Simulation summary

PbFCl-type zirconium oxide sulfide (+1.5% biaxial strain in the (001) plane) was studied in DFT-PBE, where its average electron effective mass equals 0.45 m_0.
Within DFT-PBEsol, titanium orthosilicate in P2 is found to have an average electron effective mass of 1.72 m_0.
Within DFT-PBEsol, TiHfO4 in Cmmm is found to have an average electron effective mass of 0.97 m_0.
cubic barium metatitanate (-3% biaxial strain in the (001) plane) was studied in DFT-PBE, where its average electron effective mass equals 0.58 m_0. In the lab, unstrained BaTiO3 (phase not stated) shows an electron mass of 10 m_e (smallest effective mass, slightly oxygen-deficient).
Within DFT-PBEsol, α-Si3N4 in P31c (+0.8% uniaxial strain along [0001]) is found to have an average electron effective mass of 0.70 m_0. In experiments on Si3N4 (amorphous), the electron mass is 0.5 m_e (film, approximate value).
Within DFT-PBEsol, InB2P3 in R3 is found to have an average electron effective mass of 0.37 m_0.
Within optB86b-vdW, GeIn3SbS7 in P3m1 (remark: doubtful: the gap is so narrow that the bands may be inverted) is found to have an average electron effective mass of 0.47 m_0.
YGaAl6O12 in P1 was studied in DFT-r2SCAN, where its average electron effective mass equals 0.39 m_0.